Simulation summary

The vacancy–Li complex (V_Si–Li_i) in diamond cubic silicon (charge +1, spin 1, about Cs symmetry, nucleus: Si with 4 Si at 2.35 to 2.36 Å, 3.66 Å from the atom with the most spin, mean of 2 alike) was studied in r²SCAN on HSE06 geometries (remark: the isotropic part lacks core polarization), where its A_iso(²⁹Si) equals -10.3 MHz and its axial spin-dipolar term b of the ²⁹Si A-tensor (A∥ = a_iso + 2b) equals -2.41 MHz.